DFT results

At the the study of doping limits (r2SCAN, against HSE06's band edges) level, Si2(CN2)N2 (Aea2) shows a n-type doping limit below the conduction-band bottom of 0.85 eV.
At the the study of doping limits (r2SCAN, against HSE06's band edges) level, orthorhombic Ti3GeO8 (#21) shows a n-type doping limit below the conduction-band bottom of -0.09 eV and a p-type doping limit above the valence-band top of 1.77 eV.
According to the study of doping limits (r2SCAN, against HSE06's band edges), trigonal ordered LiBa0.5Sr0.5Sb (#164) has a n-type doping limit below the conduction-band bottom of -0.44 eV.
At the the study of doping limits (r2SCAN, against HSE06's band edges) level, tetragonal gold aluminum telluride AuAlTe2 (#122) shows a n-type doping limit below the conduction-band bottom of 0.94 eV.
At the the study of doping limits (r2SCAN+rVV10, against HSE06's band edges) level, orthorhombic ordered CdTe0.75Se0.25 (#25) shows a n-type doping limit below the conduction-band bottom of -0.47 eV and a p-type doping limit above the valence-band top of -0.21 eV.
At the the study of doping limits (r2SCAN, against HSE06's band edges) level, monoclinic zirconium tin oxide Zr3Sn7O20 (#13) shows a n-type doping limit below the conduction-band bottom of -0.91 eV and a p-type doping limit above the valence-band top of 1.06 eV.
According to the study of doping limits (r2SCAN, against HSE06's band edges), monoclinic Bi4B6O15 (#15) has a n-type doping limit below the conduction-band bottom of 1.48 eV.
According to the study of doping limits (r2SCAN, against HSE06's band edges), tetragonal lanthanum molybdenum oxide La2MoO6 (#142) has a n-type doping limit below the conduction-band bottom of 0.22 eV.
At the the study of doping limits (r2SCAN+rVV10, against HSE06's band edges) level, monoclinic B9C2N9 (#6) shows a n-type doping limit below the conduction-band bottom of -0.45 eV.
According to the study of doping limits (r2SCAN, against HSE06's band edges), rhombohedral magnesium gold scandium oxide MgAuScO3 (#166) has a n-type doping limit below the conduction-band bottom of 2.88 eV and a p-type doping limit above the valence-band top of -0.75 eV.
According to the study of doping limits (r2SCAN, against HSE06's band edges), Li2ZnZr2N4 (Pm) has a n-type doping limit below the conduction-band bottom of 1.20 eV.
At the the study of doping limits (r2SCAN, against HSE06's band edges) level, high-temperature tetragonal NbO5P shows a n-type doping limit below the conduction-band bottom of -0.78 eV.
At the the study of doping limits (r2SCAN+rVV10, against HSE06's band edges) level, Sr3SbAs (Pnma) shows a n-type doping limit below the conduction-band bottom of -0.74 eV.
According to the study of doping limits (r2SCAN+rVV10, against HSE06's band edges), In4AsP3 (P-43m) has a n-type doping limit below the conduction-band bottom of -0.92 eV and a p-type doping limit above the valence-band top of -0.47 eV.
At the the study of doping limits (r2SCAN+rVV10, against HSE06's band edges) level, zinc-blende AlSb shows a n-type doping limit below the conduction-band bottom of 0.00 eV.
At the the study of doping limits (r2SCAN, against HSE06's band edges) level, tetragonal copper mercury gallium sulfide CuHg2GaS4 (#82) shows a n-type doping limit below the conduction-band bottom of -0.09 eV, a p-type doping limit above the valence-band top of 0.25 eV and a higher doping limit of 0.25 eV.